Within r2SCAN, Fe₃Zn₅ (space group No. 123) is found to have a magnetic moment of 1.01 μB per atom.

Within rev-vdW-DF2, bütschliite K₂Ca(CO₃)₂ is found to have a magnetic moment of 0.00 μB per atom.

NdCo₂Ge₂ (space group No. 139) was studied in r2SCAN+rVV10 (remark: 4f moments left out), where its magnetic moment equals 0.00 μB per atom.

NaB₃H₈ (space group No. 59) was studied in r2SCAN+rVV10, where its magnetic moment equals 0.00 μB per atom.